Calculated properties

When cubic ordered Cd2Sn0.5Si0.5O4 in F-43m, no. 216 is calculated with DFT-PBEsol, the conduction-band effective mass is 0.20 m0.
We ran DFT-PBE on monoclinic ordered YTa0.5Nb0.5O4 in C2, no. 5 and found that its conduction-band effective mass is 3.21 m0.
When monoclinic ordered ScGa0.5Al0.5S3 in Cm, no. 8 is calculated with DFT-PBEsol, the conduction-band effective mass is 0.58 m0.
When InAlO3 in R3c is calculated with PBE+D3, the conduction-band effective mass is 0.28 m0.
We ran PBE+D3(BJ) on ZrMoTeO8 in P3m1 (remark: doubtful) and found that its conduction-band effective mass is 3.76 m0.
When Sc3Al2N5 in Immm is calculated with DFT-PBE (remark: doubtful), the conduction-band effective mass is 0.35 m0.
When Hf3ZrS5Se3 in Pm is calculated with r2SCAN+rVV10, the conduction-band effective mass is 0.51 m0.
When rhombohedral ordered Mg1.5Zn0.5Sn0.5Si0.5O4 in R3m, no. 160 is calculated with r2SCAN+D3(BJ)-ATM, the conduction-band effective mass is 0.33 m0.